Calculated properties

Nb [Im-3m], F migration by the interstitial mechanism by PBEsol + harmonic transition-state theory on rescaled r2SCAN geometries and vibrations (remark: not checked against measurements) -> common logarithm of the diffusion constant in m² s⁻¹ at 100 °C -14.3, common logarithm of the diffusion constant in m² s⁻¹ at 400 °C -11.2, common logarithm of the diffusion constant in m² s⁻¹ at 800 °C -9.7, activation energy for diffusion from the Arrhenius slope at 400 °C 0.53 eV, log10 D0 (D0 in m²/s, T = 400 °C) -7.2